Calculated properties

r²SCAN gives substitutional Al on Ru sites at the Σ27 (1 -4 1)/(-11 -4 5) asymmetric grain boundary (35.4°) of CsCl-type RuAl (most favorable arrangement found at an antisite density of 7.06 nm⁻²) (remark: not checked against measurements; a lower structure may exist; may depend on the cell's size) a per-antisite average segregation energy relative to a bulk RuAl substitutional site (negative values favour segregation) of -0.73 eV.